Compound	Case	Functional	Remark	IR intensity per cell with the field normal to the surface [km/mol]
α-cristobalite SiO2(101) with 4.9 single silanols per nm²	band of the bend of CH bonded to two C and Hf (the 6th highest in wavenumber of 6 such; 3 modes per cell) at the reacting site before the step O-Hf(C5H5)(NMe2)(OH)* + H2O → O-Hf(C5H5)(OH)2* + HNMe2 (earlier: HfCp(NMe2)3 binds at O-H and loses NMe2 as HNMe2, then H2O replaces the grafted group's NMe2 with OH, releasing HNMe2), 1.6 nm² cell	PBEsol	not checked against measurements	34